Computed values

Si-O bond scission in SiF3-OZr(OH)3 (Zr silicate cluster model) by aqueous F⁻, plus 3 explicit H2O, etchant conc. 1 M, proceeding associatively | ωB97M-V/SMD//B3LYP-D4 (remark: this method missed its lab check; the change with temperature is unreliable; the metal has fewer neighbors than in many solids, so may react far more easily than its film; the metal may hold too few waters; forms with a further bridge, which can be much lower, were left out) | ΔG‡ at 80 °C (maximum rise in G from the reactants or any prior minimum): 38.8 kJ mol⁻¹ | log10(k_Eyring/s⁻¹) per bond at 80 °C with 1 mol/L etchant: 7.1
aqueous cleavage of the Sn-O bond of Sn(OH)3-OIn(OH)2(H2O) (a cluster model of an oxide of In, Ga, Zn or Sn, such as IGZO or ITO) by F⁻, 3 extra explicit H2O, [etchant] = 1 M, incoming ligand coordinates to the metal first | ωB97M-V/SMD//B3LYP-D4 (remark: this method missed its lab check; the change with temperature is unreliable; the metal has fewer neighbors than in many solids, so may react far more easily than its film; the metal may hold too few waters; ωB97M-V's barriers on metals are below measured ones; forms with a further bridge, which can be much lower, were left out) | ΔG‡ at 80 °C (maximum rise in G from the reactants or any prior minimum): 59.2 kJ mol⁻¹ | log10(k_Eyring/s⁻¹) per bond at 80 °C with 1 mol/L etchant: 4.1